Calculated properties

monoclinic Pb₂SeTe (010) surface in No. 12, 4.4 Å slab by PBEsol → conduction band minimum below the vacuum level 3.51 eV
triclinic Bi₄Sb₂S₂Te₇ in No. 1, 2D slab, 1 ML by r2SCAN+D3(BJ) (remark: doubtful) → conduction band minimum below the vacuum level 4.63 eV
Pb2O3, (001) film, about 9 Å thick, with Sn for the outermost Pb by HISS → conduction band minimum below the vacuum level 4.45 eV
monoclinic Sr₅N₂S₂ (010) surface in No. 12, 7.3 Å slab by r²SCAN → conduction band minimum below the vacuum level 2.10 eV
rhombohedral InAgSe₂ (112̄0) surface in No. 160, 4.3 Å slab by HSE06 (remark: doubtful: this k-mesh is coarse for a metal) → conduction band minimum below the vacuum level 3.72 eV
monoclinic Hg₄CdS₅ (010) surface in No. 8, 6.2 Å slab by LDA → conduction band minimum below the vacuum level 4.87 eV
tetragonal BiAgCs₂Cl₆ (100) surface in No. 87, 15.1 Å slab by PBEsol → conduction band minimum below the vacuum level 4.06 eV
rhombohedral AcCsS₂ (112̄0) surface in No. 166, 11.1 Å slab by PBEsol → conduction band minimum below the vacuum level 1.83 eV
monoclinic AlGa₄N₃P₂ (100) surface in No. 5, 3.8 Å slab by HSE06 → conduction band minimum below the vacuum level 4.54 eV
Mo₄WS₄Se₆, 2D slab by optB86b-vdW (remark: doubtful) → conduction band minimum below the vacuum level 4.12 eV
orthorhombic Ba₂Si (001) surface in No. 62, 14.9 Å slab by vdW-DF3-opt1 → conduction band minimum below the vacuum level 2.29 eV
tetragonal NbYO₄ (101) surface in No. 88, 9.3 Å slab by PBEsol → conduction band minimum below the vacuum level 2.02 eV
tetragonal CdTl₂GeS₄ (100) surface in No. 121, 7.7 Å slab by MGGAC → conduction band minimum below the vacuum level 4.74 eV
rhombohedral SnPbSSe (101̄0) surface in No. 166, 6.0 Å slab by rMS-RPBEl → conduction band minimum below the vacuum level 3.90 eV
triclinic CdLiBO₃ (001) surface in No. 2, 11.0 Å slab by PBEsol → conduction band minimum below the vacuum level 3.32 eV
SrZnBiH in P3m1, (11-20) surface, 9.0 Å film by PBEsol → conduction band minimum below the vacuum level 3.00 eV
HfSHBr in R3m, sheet, 1 layer by PBEsol (remark: doubtful) → conduction band minimum below the vacuum level 4.19 eV
monoclinic BiCa₂F (001) surface in No. 14, 13.8 Å slab by HISS → conduction band minimum below the vacuum level 2.04 eV
Cu2HfS3 in C2/m, (110) surface, 10.8 Å film by r²SCAN → conduction band minimum below the vacuum level 4.43 eV
monoclinic MgNaCsO₂ (001) surface in No. 15, 9.7 Å slab by r²SCAN → conduction band minimum below the vacuum level 1.24 eV
monoclinic ReCoSr₂O₆ (010) surface in No. 14, 11.0 Å slab by r²SCAN (remark: not the ground state; doubtful) → conduction band minimum below the vacuum level 4.41 eV
Rb2In2As2O in C2/m, (010) surface, 4.3 Å film by HSE06 → conduction band minimum below the vacuum level 1.64 eV
Mg3Sn5O8 in Cmm2, sheet, 1 layer by r2SCAN+rVV10 (remark: doubtful) → conduction band minimum below the vacuum level 2.90 eV
tetragonal ZnMg₅O₆ (110) surface in No. 115, 7.9 Å slab by HSEsol → conduction band minimum below the vacuum level 2.66 eV
orthorhombic-I ZrO₂ (010) surface in No. 61, 5.0 Å slab by PBEsol → conduction band minimum below the vacuum level 3.58 eV; vs experimental value: ZrO2 (phase not stated): electron affinity 2.5 eV
monoclinic FrAsH (010) surface in No. 12, 8.6 Å slab by HSEsol → conduction band minimum below the vacuum level 2.54 eV
CsMgBi in P4/nmm, (100) surface, 7.5 Å film by PBEsol → conduction band minimum below the vacuum level 2.86 eV
CoC₄N₂H₄Cl₂, 2D slab by HSE06 → conduction band minimum below the vacuum level 3.61 eV
cubic RhKRb₂F₆ (110) surface in No. 225, 12.6 Å slab by vdW-DF3-opt1 → conduction band minimum below the vacuum level 2.62 eV
rhombohedral ZrSHCl in No. 160, 2D slab, 1 ML by PBEsol (remark: doubtful) → conduction band minimum below the vacuum level 4.55 eV
trigonal TlBaAs (112̄0) surface in No. 156, 11.5 Å slab by HISS+SOC → conduction band minimum below the vacuum level 2.79 eV
monoclinic MgCa₅S₆ (010) surface in No. 12, 5.9 Å slab by TASK → conduction band minimum below the vacuum level 0.82 eV